Computed values

At the vdW-DF3-opt2 level, Cs3Sb2Br9 (cesium antimony bromide) in P-3m1, trigonal shows an E_form of -1.22 eV atom⁻¹.

According to vdW-DF2, rutile MnF2 in P42/mnm has an E_form of -2.69 eV atom⁻¹. Experiment gives it a formation enthalpy of -189 kcal/mol (single crystal, 298 K).

According to PBEsol, SnP2S6 in R3 has an E_form of -0.30 eV atom⁻¹.

At the r²SCAN, corrected for spin-orbit coupling level, rhombohedral silver tantalate in R3c, rhombohedral shows an E_form of -2.23 eV atom⁻¹.